Within HSE06, orthorhombic MgNZr₃ in Pmmm (P = 4 GPa) is found to have a D(E) averaged from about 0.2 eV below to about 0.2 eV above E_F of 0.369 states/eV per atom.
tetragonal Sb₂Si₂TaV in P4mm was studied in r²SCAN, where its lowest zone-center optical phonon frequency (negative if imaginary) equals 111.6 cm⁻¹.